DFT-HSE06 gives In2Al3P2As3 (C2, no. 5) a smallest interatomic separation of 2.390 Å.

DFT-r2SCAN predicts that SrAg3Ga2 (C2/m, no. 12) has a smallest interatomic separation of 2.466 Å.

DFT-HSE06 gives Cd5S2SeTe2 (Cm, no. 8) a smallest interatomic separation of 2.547 Å.

DFT-r2SCAN predicts that Ag4Cu (C2/m, no. 12) has a smallest interatomic separation of 2.458 Å.

DFT-HSE06 gives CdZn2Se3 (Cc) a smallest interatomic separation of 2.462 Å.

DFT-r2SCAN predicts that NbP2 (C2/m) has a smallest interatomic separation of 2.191 Å.

DFT-r2SCAN gives AuAsTe4 (C2/m, no. 12) a smallest interatomic separation of 2.842 Å.

DFT-r2SCAN predicts that Co2Pt2Ni5 (C2/m, no. 12) has a smallest interatomic separation of 2.439 Å.

DFT-r2SCAN predicts that AgInSn (P2/m) has a smallest interatomic separation of 2.973 Å.

DFT-HSE06 predicts that CsTiTe2 (C2/c, no. 15) has a smallest interatomic separation of 2.666 Å.

DFT-r2SCAN gives Ag2GaAl6 (C2/m, no. 12) a smallest interatomic separation of 2.807 Å.

DFT-PBEsol gives MgAl2GeO6 (C2/c, no. 15) a smallest interatomic separation of 1.753 Å.

DFT-r2SCAN predicts that Ti2Pd5 (C2/c, no. 15) has a smallest interatomic separation of 2.605 Å.

DFT-r2SCAN gives Pd3AuSn (C2/c) a smallest interatomic separation of 2.748 Å.

DFT-r2SCAN gives Fe5Co4Ge (C2/m, no. 12) a smallest interatomic separation of 2.428 Å.

DFT-r2SCAN gives La4N2SSe2 (C2/m, no. 12) a smallest interatomic separation of 2.199 Å.